Computed values

the reaction Rh(hfac)(CO)2* → Rh(hfac)(CO)* + CO* on Rh(211) precovered with 5.6 Al per nm², 1.78 nm² cell, hfac: hexafluoroacetylacetonate by r2SCAN+rVV10//rev-vdW-DF2 (remark: the same calculation in rev-vdW-DF2 missed its lab check on clean surfaces' barriers; the slab's lower magnetic state isn't used; it binds differently on the clean surface) -> energy of the transition state less that on the clean surface, both relative to the gas -1.28 eV
reaction Ru(Me-amd)2(CO)2* → Ru(Me-amd)2(CO)* + CO* on Ru(0001) precovered with 3.8 NH per nm², 1.59 nm² cell, Me-amd: N,N'-dimethylacetamidinate by r2SCAN+rVV10//rev-vdW-DF2 (remark: the same calculation in rev-vdW-DF2 missed its lab check on clean surfaces' barriers; the clean surface was searched harder than the layer; it binds differently on the clean surface) -> energy of the transition state less that on the clean surface, both relative to the gas 1.09 eV
the reaction N2O* → NO* + N* on Mo(110) precovered with 1.8 CH2CHCHCH2 per nm², 1.12 nm² cell by r2SCAN+rVV10//rev-vdW-DF2 (remark: the same calculation in rev-vdW-DF2 missed its lab check on clean surfaces' barriers; the layer has a lower arrangement that the search missed; the layer rearranges into a higher form than its reference, and a lower one may exist; the clean surface's value is doubtful) -> energy of the transition state less that on the clean surface, both relative to the gas -0.02 eV
the reaction (CH3)2NNH2* → CH3N(CH2)NH2* + H* on Ir(111) precovered with 1.9 hfac per nm², 1.61 nm² cell, hfac: hexafluoroacetylacetonate by r2SCAN+rVV10//rev-vdW-DF2 (remark: the same calculation in rev-vdW-DF2 missed its lab check on clean surfaces' barriers; the clean surface's cell may differ in width) -> energy of the transition state less that on the clean surface, both relative to the gas -0.43 eV
reaction TiCpCl3* → Ti(cyclo[CCHCHCHCH])Cl3* + H* on Al-terminated γ-TiAl(110) precovered with 17.5 Al per nm², supercell area of 1.37 nm² by rev-vdW-DF2 (remark: this method missed its lab check on clean surfaces' barriers; the barrier may be too low, as DFT didn't follow the whole path; the saddle is mainly another motion than the bond's breaking; it binds differently on the clean surface) -> energy of the transition state less that on the clean surface, both relative to the gas -0.13 eV
the reaction AlH(CH3)2* → Al(CH3)2* + H* on Al-terminated θ-CuAl2(001) precovered with 2.2 dmap per nm², 1.83 nm² cell, dmap: 1-dimethylamino-2-propoxide by RPBE//rev-vdW-DF2 (remark: the surface itself rearranges; it binds differently on the clean surface; the clean surface's cell may differ in width; the top lies below the separated reactants or products) -> energy of the transition state less that on the clean surface, both relative to the gas 0.55 eV